Computed values

compound & system & method & remark & core-level Sn 3d5/2 binding-energy shift (relative to Sn bonded to 4 O in gaseous Sn(OMe)4) [eV] \\
\hline
(101) face of alpha-cristobalite SiO₂ carrying 4.9 hydroxyls per square nanometre as single silanols & Sn atom (bonded to 4 O, and to 2 O of the surface) of intact adsorbed Sn(OMe)4, coverage 0.61 per nm² & HSE06 ΔSCF on r2SCAN+rVV10 geometries & not checked against measurements & -0.21 \\